Computed values

Task: estimate the PBEsol result for 15R-ZnS (R3m).
Answer: total energy with respect to the P63mc structure (form 1) 0.31 meV atom⁻¹